{"compound": "CsK₂LiCl₄", "space_group": "#65", "method": "r2SCAN+D3(BJ)", "remark": "doubtful: the cell and its end members may not have kept one structure", "energy relative to the composition-weighted average of CsK₃Cl₄ and CsLi₃Cl₄ in their Cmmm forms [meV/atom]": -11.21}